First-principles data

| Formula | Case | Theory | Remark | Segregation energy referenced to the identical defect in bulk TiSi2 (negative values favor segregation) [eV] |
|---|---|---|---|---|
| diffusion of the interstitial F along the coherent interface of C54 TiSi2(001) with O-terminated α-quartz SiO2(0001) | matched at 1:1 surface cells, rotated by 0.1°, SiO2 strained by -2.9% and -3.4%, with a the shortest axis and c the longest | DFT-PBEsol | the same calculation in r2SCAN missed its lab check; an idealized interface; some host atoms leave their sites in the lowest form | -3.73 |
| diffusion of the pair of substitutional Cl and a vacancy on Si sites along the coincidence interface of C54 TiSi2(001) with Si-terminated 3C-SiC(111) | 10.7° twist, 3:7 matching of 2D unit cells, 1.6% and 1% strain on the SiC side, axes a, b, c in order of increasing length | RPBE | the same calculation in r2SCAN missed its lab check; an idealized interface | -2.79 |